First-principles data

CuAu-ordered GaP0.5As0.5 (space group P-4m2), Ga_As^{×} defect, calculated in a cell of 32 atoms by DFT-PBEsol => mean outward shift of the defect site's first shell of neighbours -0.010 Å, largest shift of a host atom 0.090 Å
tetragonal perovskite PTO, In_Pb defect, dopant: In, 16.7% by DFT (r2SCAN) => lattice constant a 3.846 Å, lattice constant c 4.439 Å, mean distance from the doped site to its 8 nearest neighbours 2.582 Å, change in volume per atom 0.623 %